First-principles data

rVV10 predicts that C11H7N [P21] (+2.25% biaxial strain in the (001) plane) has a hole effective mass m<sub>h</sub>* harmonically averaged over directions of 2.975 m_0, a strain-induced change in total energy of 0.662 meV per atom and a direction-averaged in-plane stress σ<sub>ip</sub> (positive for tension) of 0.415 GPa.
MGGAC predicts that Na<sub>2</sub>Se<sub>5</sub> [C2/m, monoclinic] has a conduction-band effective mass of 0.34 m_0.
HSE06 hybrid DFT gives Ru3PtNi2 [Pmma] a density of states N(E) averaged over approximately E<sub>F</sub> ± 0.4 eV of 0.897 states/eV per atom.
r2SCAN meta-GGA predicts that Ba<sub>2</sub>Mg<sub>4</sub>CoPt [Amm2, orthorhombic] (Amm2 order with 67% unlike pairs) has a magnetic moment per atom of 0.18 μB/atom.
PET-MAD-S 1.6 (machine-learned potential) gives In2Ga2Al3P7 [R3m] a frequency of the lowest Γ-point optical mode (negative values denote imaginary frequencies) of 39.60 cm⁻¹.
DFT (PBEsol) predicts that Mn<sub>2</sub>FeCoC<sub>4</sub> [I-4, tetragonal] (-3.6% uniaxial strain along [001]) has a volume per atom of 9.4 Å^3/atom.
DFT (PBEsol) predicts that Mo<sub>2</sub>Ru<sub>3</sub> [P3m1, trigonal] (at 8 GPa) has a volume per atom of 13.8 Å^3/atom.
DFT (PBEsol) gives SrIr3Ga2 [P6/mmm] a G<sub>VRH</sub> of 79.19 GPa, a VRH Young's modulus of 205.4 GPa, a C11 of 258.2 GPa, a C12 of 94.93 GPa, a C13 of 132.2 GPa and a C33 of 296.9 GPa.
r2SCAN meta-GGA gives Rb<sub>4</sub>IrS<sub>4</sub> [C2/m, monoclinic] (remark: not the ground state; without LO-TO splitting) a highest phonon wavenumber at q = 0 (without LO–TO splitting) of 376 cm⁻¹.
HSE06 hybrid DFT predicts that IrNiAg2Al6 [Amm2] (remark: doubtful: it includes the strain energy of another functional's geometry) has a formation energy of -0.33 eV atom⁻¹.
AM05 gives ordered HgTe<sub>0.5</sub>S<sub>0.5</sub> [P1, triclinic] (+3.6% uniaxial strain along [100]) a calculated E<sub>g</sub>^dir of 0.929 eV.
MACE-MPA-0 (machine-learned potential) predicts that ordered Si<sub>1.5</sub>Ge<sub>0.5</sub>C [Cmc2<sub>1</sub>, orthorhombic] has a volume per atom of 13.5 Å^3/atom.
r2SCAN meta-GGA gives Sr3Hg2P4 [C2/m] (+3% biaxial strain in the (010) plane) a strain-induced change in total energy of 13.25 meV per atom and a direction-averaged in-plane stress σ<sub>ip</sub> (positive for tension) of 2.815 GPa.
rVV10 gives C<sub>2</sub>H<sub>12</sub>F<sub>6</sub>N<sub>6</sub>Ti [C2/m, monoclinic] (+2.4% biaxial strain in the (001) plane) (remark: doubtful) a hole effective mass m<sub>h</sub>* harmonically averaged over directions of 2.311 m_0.
r2SCAN meta-GGA gives Ni<sub>9</sub>ZnSb<sub>2</sub> [I4/mmm, tetragonal] (I4/mmm order with 56% unlike pairs) a formation energy of -0.11 eV atom⁻¹.
MGGAC predicts that Ir3Mg4 [R-3m] (on the lattice of Ir3In4) has a density of states N(E) averaged over approximately E<sub>F</sub> ± 0.2 eV of 0.724 states/eV per atom.